reaction Ir(C2H4)2(acac)* → Ir(C2H4)2* + acac* on Ir(111) precovered with 2.5 acac per nm², 1.61 nm² cell, acac: acetylacetonate by harmonic transition-state theory on RPBE//rev-vdW-DF2 (remark: the barrier may be far too high, as the path may not begin at the reactant's lowest pose; may be too fast, as any rise to the separated fragments isn't counted) → log10 γ (reaction probability per gas-phase collision with the surface, no blocking by the layer, 300 °C) -50.2
the reaction SiH3CH3* → CH3* + SiH3* on Si-terminated C54-TiSi2(111) precovered with 8.8 Br per nm², 1.36 nm² cell by harmonic transition-state theory on r2SCAN+rVV10//rev-vdW-DF2 (remark: the same calculation in rev-vdW-DF2 missed its lab check on clean surfaces' barriers; the layer has a lower arrangement that the search missed; the surface itself rearranges; the search may have missed a lower arrangement of the layer; may include a further rebuilding of the surface; the layer is metastable; only an estimate, as no saddle converged) → log10 γ (reaction probability per gas-phase collision with the surface, no blocking by the layer, 300 °C) -23.9
SiHCl3* → SiCl3* + H* on F-precovered, Si-terminated NbSi2(10-12) (16.3 F/nm²), surface cell area 1.53 nm² by harmonic transition-state theory on r2SCAN+rVV10//rev-vdW-DF2 (remark: the same calculation in rev-vdW-DF2 missed its lab check on clean surfaces' barriers; the layer has a lower arrangement that the search missed; the barrier may be too high, as the path starts above the reactants' lowest state; the surface itself rearranges; the layer rearranges into a higher form than its reference, and a lower one may exist; may include a further rebuilding of the surface; may be too fast, as any rise to the separated fragments isn't counted) → log10 γ (reaction probability per gas-phase collision with the surface, no blocking by the layer, 300 °C) -31.7
reaction MoCp(CO)2(NO)* → Mo(CO)2(NO)* + (Cp)* on Mo(110) precovered with 6.8 O per nm², surface cell area 1.75 nm² by harmonic transition-state theory on optB88-vdW//rev-vdW-DF2 (remark: the same calculation in rev-vdW-DF2 missed its lab check on clean surfaces' barriers; DFT didn't follow the whole path; the saddle is mainly another motion than the bond's breaking; may be too fast, as any rise to the separated fragments isn't counted) → log10 γ (reaction probability per gas-phase collision with the surface, no blocking by the layer, 300 °C) 0.0
reaction Rh(cod)(Cp)* → Rh(cod)* + (Cp)* on Rh(111) precovered with 1.3 (Cp) per nm², 1.57 nm² cell, cod: 1,5-cyclooctadiene by harmonic transition-state theory on rev-vdW-DF2 (remark: this method missed its lab check on clean surfaces' barriers; the path may rise further; any barrier to entering the layer is left out; only an estimate, as no saddle converged; may be too fast, as any rise to the separated fragments isn't counted) → log10 γ (reaction probability per gas-phase collision with the surface, no blocking by the layer, 300 °C) -0.1
(CH3)3CNH2* → CH3C(CH2)(CH3)NH2* + H* on Ru(0001) precovered with 7.9 NH/nm², surface cell area 1.02 nm² by harmonic transition-state theory on rev-vdW-DF2 (remark: this method missed its lab check on clean surfaces' barriers; any barrier to entering the layer is left out; may be too fast, as any rise to the separated fragments isn't counted) → log10 γ (reaction probability per gas-phase collision with the surface, no blocking by the layer, 300 °C) -4.9
SiH2Cl2* → SiHCl2* + H* on F-precovered, Si-terminated Mo3Si(110) (14.8 F/nm²), surface cell area 1.35 nm² by harmonic transition-state theory on optB88-vdW//rev-vdW-DF2 (remark: the same calculation in rev-vdW-DF2 missed its lab check on clean surfaces' barriers; the layer has a lower arrangement that the search missed; the surface itself rearranges; counts from the reactant's rearranged layer; may include a further rebuilding of the surface) → log10 γ (reaction probability per gas-phase collision with the surface, no blocking by the layer, 300 °C) -14.1
reaction Cu(hfac)(cod)* → Cu(cyclo[CCH2CH2CHCHCH2CH2CH])(hfac)* + H* on Al-terminated θ-CuAl2(001) precovered with 13.7 H per nm², 1.83 nm² cell, cod: 1,5-cyclooctadiene, hfac: hexafluoroacetylacetonate by harmonic transition-state theory on r2SCAN+rVV10//rev-vdW-DF2 (remark: the same calculation in rev-vdW-DF2 missed its lab check on clean surfaces' barriers; the barrier may be too high, as the path starts above the reactants' lowest state; the surface itself rearranges; the layer rearranges into a higher form than its reference, and a lower one may exist; may include a further rebuilding of the surface; a lower path, on which other bonds change too, may exist; any barrier to entering the layer is left out; may be too fast, as any rise to the separated fragments isn't counted) → log10 γ (reaction probability per gas-phase collision with the surface, no blocking by the layer, 300 °C) -3.2